amorphous indium gallium zinc oxide with an atomic ratio of In:Ga:Zn = 5:1:3, In atom (bonded to 5 O; 2.97 Å from the defect) at two interstitial H from a split H2 (charge 0; as one H on metal and a hydroxyl; the metals nearest to either H are Zn at 1.7 Å, Zn at 2.0 Å, In at 2.5 Å, In at 2.6 Å and In at 2.6 Å) by LAK on r2SCAN geometries (remark: such values missed their lab check, which had only other elements; a learned potential made the glass) => quadrupole coupling C_Q of ¹¹⁵In 123 MHz
amorphous indium gallium zinc oxide with an atomic ratio of In:Ga:Zn = 1:4:1, In atom (bonded to 5 O at 2.04 to 2.44 Å), defect-free, melt-quenched sample 6 by LAK on r2SCAN geometries (remark: such values missed their lab check, which had only other elements; a learned potential made the glass) => quadrupole coupling C_Q of ¹¹⁵In -280 MHz
amorphous In-Zn-O with In:Zn = 2:1, In atom (bonded to 5 O; 3.02 Å from the defect) at interstitial H (charge -1; as a hydroxyl; nearest metals In at 2.5 Å, Zn at 2.5 Å, In at 2.6 Å, In at 2.7 Å and In at 3.0 Å) by LAK on r2SCAN geometries (remark: such values missed their lab check, which had only other elements; a learned potential made the glass; it may ionize in a larger cell; metals trap two of the electrons, and in HSE06 such forms are almost never as stable as charge +1) => quadrupole coupling C_Q of ¹¹⁵In 102 MHz
amorphous In-Ga-O with In:Ga = 1:2, In atom (bonded to 5 O; 3.97 Å from the defect) at an O vacancy (charge 0; the missing O was bonded to 1 In and 2 Ga; nearest metals Ga at 1.5 Å, In at 1.5 Å, Ga at 2.5 Å, Ga at 3.3 Å and In at 3.4 Å) by LAK on r2SCAN geometries (remark: such values missed their lab check, which had only other elements; a learned potential made the glass) => quadrupole coupling C_Q of ¹¹⁵In -89 MHz
In<sub>2</sub>O<sub>3</sub> (amorphous), In atom (bonded to 6 O; 3.53 Å from the defect) at an O vacancy (charge +2; the missing O was bonded to 3 In; nearest metals In at 2.2 Å, In at 2.4 Å, In at 2.6 Å, In at 3.0 Å and In at 3.4 Å) by r²SCAN (remark: such values missed their lab check, which had only other elements; a learned potential made the glass) => quadrupole coupling C_Q of ¹¹⁵In -176 MHz, field-gradient asymmetry η 0.69
amorphous In-Ga-O with In:Ga = 1:1, In atom (bonded to 5 O; to 6 O without the defect; 2.42 Å from the defect) at an O vacancy (charge 0; the missing O was bonded to 3 In and 1 Ga; nearest metals Ga at 1.5 Å, In at 2.0 Å, In at 2.4 Å, In at 2.5 Å and Ga at 3.5 Å) by LAK on r2SCAN geometries (remark: such values missed their lab check, which had only other elements; a learned potential made the glass) => quadrupole coupling C_Q of ¹¹⁵In 190 MHz
amorphous indium gallium zinc oxide with an atomic ratio of In:Ga:Zn = 3:2:1, In atom (bonded to 6 O at 2.11 to 2.59 Å), defect-free, melt-quenched sample 6 by r2SCAN with semicore states (remark: such values missed their lab check, which had only other elements; a learned potential made the glass) => quadrupole coupling C_Q of ¹¹⁵In 190 MHz
amorphous In-Ga-Zn oxide (In:Ga:Zn = 3:1:1), In atom (bonded to 5 O; 3.04 Å from the defect) at interstitial H (charge +1; as a hydroxyl; nearest metals Zn at 2.3 Å, In at 2.6 Å, In at 2.6 Å, In at 2.6 Å and In at 3.0 Å) by HSE06 on r2SCAN geometries (remark: such values missed their lab check, which had only other elements; a learned potential made the glass; the structure isn't a minimum in HSE06; includes a lasting rearrangement of the glass) => quadrupole coupling C_Q of ¹¹⁵In -231 MHz
amorphous indium gallium zinc oxide with an atomic ratio of In:Ga:Zn = 10:1:1, In atom (bonded to 4 O at 2.03 to 2.12 Å), defect-free, melt-quenched sample 6 by LAK on r2SCAN geometries (remark: such values missed their lab check, which had only other elements; a learned potential made the glass) => quadrupole coupling C_Q of ¹¹⁵In -229 MHz
amorphous In-Ga-O with In:Ga = 3:1, In atom (bonded to 6 O; 3.45 Å from the defect) at an O vacancy holding one H (charge -1; as H on metal; the missing O was bonded to 3 In and 1 Ga; nearest metals In at 1.9 Å, In at 2.0 Å, Ga at 2.1 Å, In at 2.7 Å and Ga at 3.7 Å) by r²SCAN (remark: such values missed their lab check, which had only other elements; a learned potential made the glass; it may ionize in a larger cell; metals trap two of the electrons, and in HSE06 such forms are almost never as stable as charge +1; the sign means little, as η is near 1) => quadrupole coupling C_Q of ¹¹⁵In -87 MHz, field-gradient asymmetry η 0.98
amorphous In-Zn-O with In:Zn = 5:1, In atom (bonded to 5 O; 3.39 Å from the defect) at an O vacancy holding one H (charge +1; as H on metal; the missing O was bonded to 3 In and 1 Zn; nearest metals In at 2.1 Å, In at 2.2 Å, In at 2.6 Å, Zn at 3.3 Å and In at 3.4 Å) by HSE06 on r2SCAN geometries (remark: such values missed their lab check, which had only other elements; a learned potential made the glass) => quadrupole coupling C_Q of ¹¹⁵In 280 MHz
amorphous indium gallium zinc oxide with an atomic ratio of In:Ga:Zn = 2:3:1, In atom (bonded to 6 O; 2.79 Å from the defect) at interstitial H (charge -1; as a hydroxyl; nearest metals Ga at 2.4 Å, Zn at 2.6 Å, In at 2.8 Å, Ga at 3.0 Å and Ga at 3.1 Å) by r²SCAN (remark: such values missed their lab check, which had only other elements; a learned potential made the glass; metals trap two of the electrons, and in HSE06 such forms are almost never as stable as charge +1; includes a lasting rearrangement of the glass; the sign means little, as η is near 1) => quadrupole coupling C_Q of ¹¹⁵In -125 MHz, field-gradient asymmetry η 0.92
amorphous In-Ga-O with In:Ga = 2:1, In atom (bonded to 5 O; 3.12 Å from the defect) at an O vacancy holding two H (charge 0; as two H on metals; the missing O was bonded to 4 In; nearest metals In at 2.2 Å, In at 2.2 Å, In at 2.3 Å, In at 2.4 Å and Ga at 3.7 Å) by HSE06 on r2SCAN geometries (remark: such values missed their lab check, which had only other elements; a learned potential made the glass; the sign means little, as η is near 1) => quadrupole coupling C_Q of ¹¹⁵In -185 MHz
amorphous indium gallium zinc oxide with an atomic ratio of In:Ga:Zn = 2:1:2, In atom (bonded to 4 O; to 6 O without the defect; 2.84 Å from the defect) at an O vacancy holding one H (charge -1; as H on metal; the missing O was bonded to 2 In and 1 Ga; nearest metals Ga at 1.6 Å, In at 1.6 Å, In at 2.8 Å, Ga at 3.2 Å and Zn at 3.5 Å) by LAK on r2SCAN geometries (remark: such values missed their lab check, which had only other elements; a learned potential made the glass; it may ionize in a larger cell; metals trap two of the electrons, and in HSE06 such forms are almost never as stable as charge +1) => quadrupole coupling C_Q of ¹¹⁵In 306 MHz
amorphous In-Zn-O with In:Zn = 1:5, In atom (bonded to 5 O; 3.90 Å from the defect) at an O vacancy holding one H (charge +1; as H on metal; the missing O was bonded to 1 In and 3 Zn; nearest metals Zn at 2.0 Å, Zn at 2.2 Å, In at 2.6 Å, Zn at 2.7 Å and Zn at 3.2 Å) by r²SCAN (remark: such values missed their lab check, which had only other elements; a learned potential made the glass) => quadrupole coupling C_Q of ¹¹⁵In -154 MHz, field-gradient asymmetry η 0.43
amorphous indium gallium zinc oxide with an atomic ratio of In:Ga:Zn = 2:1:3, In atom (bonded to 6 O; 3.99 Å from the defect) at an O vacancy (charge 0; the missing O was bonded to 1 Ga and 3 Zn; nearest metals Ga at 1.6 Å, Zn at 1.7 Å, Zn at 1.9 Å, Zn at 2.4 Å and Zn at 3.4 Å) by HSE06 on r2SCAN geometries (remark: such values missed their lab check, which had only other elements; a learned potential made the glass) => quadrupole coupling C_Q of ¹¹⁵In 217 MHz